{"compound": "YIn2N3", "space_group": "C2/c", "method": "DFT (r2SCAN)", "remark": "doubtful", "hole mass (harmonic mean over directions) [m_e]": 0.623}
{"compound": "orthorhombic Ge2N2O", "space_group": "Cmc2_1, orthorhombic", "method": "DFT (r2SCAN)", "hole mass (harmonic mean over directions) [m_e]": 1.470}
{"compound": "monoclinic Pb2SSe2Zn", "space_group": "Cm, monoclinic", "method": "DFT-PBEsol", "remark": "doubtful", "hole mass (harmonic mean over directions) [m_e]": 0.542}
{"compound": "Zr2SSe3", "system": "sheet", "method": "PW91", "hole mass (harmonic mean over directions) [m_e]": 0.169}